Calculated properties

3C-carborundum, Mn-on-C substitution, Q = +1 e, N_unpaired = 2, Mn shifted off the lattice site (quasi-interstitial with adjacent vacancy), free-carrier scattering omitted, N_defect = 1 x 10^20 cm^-3
functional: HSE06 (partly with r2SCAN force constants) + T-matrix and Boltzmann transport
remark: the same calculation in r2SCAN missed its lab check on dopants that give free carriers; the defect's scattering is probably a little low; leaves out scattering by the defect's spin or reorientation; may not be converged in the phonon mesh; from a small supercell, whose images affect the defect strongly
lattice thermal conductivity (T = 300 K, boundary mean free path Λ_b = 20 nm): 26.5 W/(m·K)
lattice thermal conductivity (T = 300 K, boundary mean free path Λ_b = 100 nm): 50.3 W/(m·K)
lattice thermal conductivity (T = 300 K, boundary mean free path Λ_b = 1000 nm): 78.5 W/(m·K)